DFT results

## O$_2$PdRh delafossite, ε_[11-20] = -1%, uniaxial
PBEsol results
remark: without LO-TO splitting
highest phonon wavenumber at q = 0 (without LO–TO splitting): 673 cm-1
experiment: unstrained O2PdRh (delafossite, R-3m): highest zone-centre phonon = 664 cm⁻¹ (A1g, highest of Raman-active modes only, Raman scattering)

## CaGe (Cmcm, No. 63), +1.5% isotropic strain within the (001) plane
PBEsol results
remark: without LO-TO splitting
highest phonon wavenumber at q = 0 (without LO–TO splitting): 218 cm-1

## ReV$_7$ (I4/mmm, No. 139)
HSE06 results
remark: without LO-TO splitting
highest phonon wavenumber at q = 0 (without LO–TO splitting): 302 cm-1

## CdHg$_2$Mg$_3$Te$_6$ (C2/m, No. 12)
HSE06 results
remark: without LO-TO splitting
highest phonon wavenumber at q = 0 (without LO–TO splitting): 234 cm-1